Calculated properties

compound	symmetry	system	theory	remark	result
Hf₂Sn₂S₇Se	Cm	ε_[001] = +2%, uniaxial	r²SCAN	-	cell volume per atom 24.1 A^3/atom
GaAlAsSb	R3m	-	GGA-PBEsol	-	unit cell dimension a 4.188 Å; unit-cell edge length c 20.53 Å; D_calc 4.688 g/cm³; mean distance to the closest neighbouring atom 2.516 Å; shortest Ga–X distance (X in the first shell) 2.532 Å; d_max from Ga to its first coordination shell 2.644 Å
PbCd₂SSe₂	P3̄m1	-	GGA-PBE	-	unit cell dimension a 4.105 Å; unit-cell edge length c 10.10 Å; D_calc 7.006 g/cm³; mean distance to the closest neighbouring atom 2.869 Å
MgH₄ZnO₄	P2/m	+2.4% isotropic strain within the (100) plane	PBE+D4	-	theoretical VBM–CBM gap 2.80 eV
CdSiN2	R3m	-	PBE+D3	-	cell volume per atom 12.4 A^3/atom
MoTe₂	-	sheet	GGA-PBE	-	hole effective mass mh* harmonically averaged over directions 0.666 m_e
Ta4Co7Ge6	Im-3m	-	GGA-PBE	without LO-TO splitting	highest Γ-point phonon frequency 297 cm-1
Mo₂RuCoSi₂	Pmmm	+2.4% isotropic strain within the (001) plane	BLYP	-	electronic density of states near the Fermi level (within about 0.2 eV) 0.706 states/eV per atom